Calculated properties

Calculations on intermetallic RbYHg4 [P6/mmm, hexagonal] with r²SCAN yield a smallest principal value of the phonon-limited resistivity tensor at 300 K of 50.74 μΩ-cm, a maximum-to-minimum directional resistivity ratio of 4.87, a phonon-limited resistivity at 77 K from the Ziman formula (r2SCAN) of 16.12 μΩ-cm, a phonon-limited temperature coefficient of resistivity α (r2SCAN, 300 K) of 0.34 % per K, a Drude mean free time of electrons at 300 K from the r2SCAN functional of 6.9 fs and a Drude plasma frequency calculated with r2SCAN of 3.21 eV.
With GGA-PBEsol, we obtain for Pt2TeSe [R3m, rhombohedral] a smallest principal value of the phonon-limited resistivity tensor at 300 K of 12.63 μΩ-cm, a maximum-to-minimum directional resistivity ratio of 1.98, an electron-phonon resistivity at 77 K in the Ziman approximation of 2.93 μΩ-cm, a phonon-limited temperature coefficient of resistivity α (300 K) of 0.35 % per K, an electron momentum relaxation time at 300 K (Drude model) of 8.7 fs and a DFT-PBEsol intraband plasma frequency of 6.08 eV.
With GGA-PBEsol, we obtain for intermetallic TaAu2 [P6/mmm, hexagonal] a smallest principal value of the phonon-limited resistivity tensor at 300 K of 6.22 μΩ-cm, a maximum-to-minimum directional resistivity ratio of 4.72, an electron-phonon resistivity at 77 K in the Ziman approximation of 2.45 μΩ-cm, a phonon-limited temperature coefficient of resistivity α (300 K) of 0.35 % per K, an electron momentum relaxation time at 300 K (Drude model) of 15.1 fs and a DFT-PBEsol intraband plasma frequency of 4.98 eV.
With GGA-PBEsol, we obtain for intermetallic Mg4HgIn [Amm2, orthorhombic] a smallest principal value of the phonon-limited resistivity tensor at 300 K of 7.33 μΩ-cm, a maximum-to-minimum directional resistivity ratio of 1.20, an electron-phonon resistivity at 77 K in the Ziman approximation of 1.56 μΩ-cm, a phonon-limited temperature coefficient of resistivity α (300 K) of 0.35 % per K, an electron momentum relaxation time at 300 K (Drude model) of 10.3 fs and a DFT-PBEsol intraband plasma frequency of 7.75 eV.
Calculations on intermetallic CuAuSn2 [P-3m1, trigonal] with r²SCAN yield a smallest principal value of the phonon-limited resistivity tensor at 300 K of 7.25 μΩ-cm, a maximum-to-minimum directional resistivity ratio of 1.45, a phonon-limited resistivity at 77 K from the Ziman formula (r2SCAN) of 1.71 μΩ-cm, a phonon-limited temperature coefficient of resistivity α (r2SCAN, 300 K) of 0.343 % per K, a Drude mean free time of electrons at 300 K from the r2SCAN functional of 10.0 fs and a Drude plasma frequency calculated with r2SCAN of 7.80 eV.
Calculations on LuCuZnAl [F-43m] with GGA-PBEsol yield a smallest principal value of the phonon-limited resistivity tensor at 300 K of 9.86 μΩ-cm, a maximum-to-minimum directional resistivity ratio of 1.00, an electron-phonon resistivity at 77 K in the Ziman approximation of 1.82 μΩ-cm, a phonon-limited temperature coefficient of resistivity α (300 K) of 0.35 % per K, an electron momentum relaxation time at 300 K (Drude model) of 13.0 fs and a DFT-PBEsol intraband plasma frequency of 6.17 eV.
With r²SCAN, we obtain for 1T-CoTe2 a smallest principal value of the phonon-limited resistivity tensor at 300 K of 21.39 μΩ-cm.
With r²SCAN, we obtain for intermetallic NbW [P4/nmm, tetragonal] a smallest principal value of the phonon-limited resistivity tensor at 300 K of 5.20 μΩ-cm, a maximum-to-minimum directional resistivity ratio of 1.16, a phonon-limited resistivity at 77 K from the Ziman formula (r2SCAN) of 0.69 μΩ-cm, a phonon-limited temperature coefficient of resistivity α (r2SCAN, 300 K) of 0.37 % per K, a Drude mean free time of electrons at 300 K from the r2SCAN functional of 15.1 fs and a Drude plasma frequency calculated with r2SCAN of 7.72 eV.
With r²SCAN, we obtain for BaAuGe (barium gold germanide) [Fmm2, orthorhombic] a smallest principal value of the phonon-limited resistivity tensor at 300 K of 66.34 μΩ-cm.
With GGA-PBEsol, we obtain for D022 TaAl3 [I4/mmm, tetragonal] a smallest principal value of the phonon-limited resistivity tensor at 300 K of 23.39 μΩ-cm, a maximum-to-minimum directional resistivity ratio of 1.01, an electron-phonon resistivity at 77 K in the Ziman approximation of 2.09 μΩ-cm, a phonon-limited temperature coefficient of resistivity α (300 K) of 0.412 % per K, an electron momentum relaxation time at 300 K (Drude model) of 52.0 fs and a DFT-PBEsol intraband plasma frequency of 2.00 eV.
Calculations on Ti4GeSiN2 [P-6m2, hexagonal] with r²SCAN yield a smallest principal value of the phonon-limited resistivity tensor at 300 K of 13.32 μΩ-cm, a maximum-to-minimum directional resistivity ratio of 3.63, a phonon-limited resistivity at 77 K from the Ziman formula (r2SCAN) of 1.71 μΩ-cm, a phonon-limited temperature coefficient of resistivity α (r2SCAN, 300 K) of 0.424 % per K, a Drude mean free time of electrons at 300 K from the r2SCAN functional of 11.1 fs and a Drude plasma frequency calculated with r2SCAN of 5.02 eV.
With GGA-PBEsol, we obtain for LaRh2Ge2 (lanthanum rhodium germanide) [I4/mmm, tetragonal] a smallest principal value of the phonon-limited resistivity tensor at 300 K of 14.89 μΩ-cm, a maximum-to-minimum directional resistivity ratio of 2.59 and a square-wire resistivity ρ (w = 8 nm, T = 300 K) of 22.6 μΩ-cm.
Calculations on CoNiSi4 (cobalt nickel silicide) [P4/mmm, tetragonal] with GGA-PBEsol yield a smallest principal value of the phonon-limited resistivity tensor at 300 K of 6.58 μΩ-cm, a maximum-to-minimum directional resistivity ratio of 1.15, an electron-phonon resistivity at 77 K in the Ziman approximation of 0.59 μΩ-cm, a phonon-limited temperature coefficient of resistivity α (300 K) of 0.42 % per K, an electron momentum relaxation time at 300 K (Drude model) of 22.1 fs and a DFT-PBEsol intraband plasma frequency of 5.68 eV.
Calculations on CaZn [Cmcm] with r²SCAN yield a smallest principal value of the phonon-limited resistivity tensor at 300 K of 11.39 μΩ-cm, a maximum-to-minimum directional resistivity ratio of 3.08, a phonon-limited resistivity at 77 K from the Ziman formula (r2SCAN) of 3.45 μΩ-cm, a phonon-limited temperature coefficient of resistivity α (r2SCAN, 300 K) of 0.35 % per K, a Drude mean free time of electrons at 300 K from the r2SCAN functional of 10.4 fs and a Drude plasma frequency calculated with r2SCAN of 5.15 eV.
With GGA-PBEsol, we obtain for Th2AgSb3 (thorium silver antimonide) [P-4m2, tetragonal] a smallest principal value of the phonon-limited resistivity tensor at 300 K of 52.62 μΩ-cm, a maximum-to-minimum directional resistivity ratio of 2.35, an electron-phonon resistivity at 77 K in the Ziman approximation of 14.52 μΩ-cm, a phonon-limited temperature coefficient of resistivity α (300 K) of 0.341 % per K, an electron momentum relaxation time at 300 K (Drude model) of 6.9 fs and a DFT-PBEsol intraband plasma frequency of 3.31 eV.
Calculations on B11 ZrAg [P4/nmm, tetragonal] with r²SCAN yield a smallest principal value of the phonon-limited resistivity tensor at 300 K of 15.38 μΩ-cm.